DFT results

Compound  Symmetry  System  Theory  Remark  Result
ordered Ge₀.₁₂₅Si₀.₈₇₅  I2₁3, #199  -  DD-RSH-CAM with spin-orbit coupling  -  offset of the lowest direct gap above the band gap calculated with DD-RSH-CAM 0.12 eV
CuHf₂Si₂(311̄) surface  C2/m, #12  -  DFT (r2SCAN)  -  work function φ 4.3 eV
ordered AlTe₀.₅S₂.₅(101) surface  P1, #1  -  r2SCAN+rVV10  may be polar  E_surf 0.5 J m-2
Ag₅Al₄(11̄0) surface  P1̄, #2  -  DFT (r2SCAN)  -  E_surf 1.0 J m-2
AlCTa₃  Cmcm, #63  dilute Pt dopant  DFT (r2SCAN)  -  enthalpy of dissolution per Pt atom -0.99 eV; solution energy of Pt at the solubility limit 1.46 eV; ΔV per Pt atom 1.3 Å³
ordered Fe₃Ge₀.₅Si₀.₅  P4/mmm, #123  -  DFT (r2SCAN)  -  mass density 7.77 g/cm^3; energy relative to competing phases 40 meV atom⁻¹; cohesive energy per atom 4.67 eV per atom; N(EF) 0.72 per eV per atom
BaRh₂Sn₂(001) surface  I4/mmm, #139  -  DFT (PBEsol)  -  E_surf 0.8 J m-2
GeHg₄Mg₇S₁₆Zn₄(101) surface  I4̄, #82  -  DFT (r2SCAN)  -  E_surf 0.5 J m-2